We ran ωB97M-V//PBE0-D3(BJ) on gaseous Co(tBu-dad)2 (tBu-dad: 1,4-di-tert-butyl-1,4-diazabutadiene) (remark: spin-contaminated) and found that its energy of the broken-symmetry quartet relative to the doublet is 27.9 kJ/mol.